Calculated properties

[r²SCAN on HSE06 geometries] baddeleyite (ZrO2), Ta substituting for Zr neighboring Y substituting for Zr, charge -1, spin 1/2, about C1 symmetry, nucleus: Zr with 7 O at 2.07 to 2.26 Å, 3.46 Å from the atom with the most spin (remark: hardly checked against measurements for such a metal; the isotropic part is numerically unsure by about 3 MHz; the isotropic part lacks core polarization; in a test radical the isotropic part was over 25% off the all-electron value): ⁹¹Zr isotropic hyperfine coupling constant = -3.88 MHz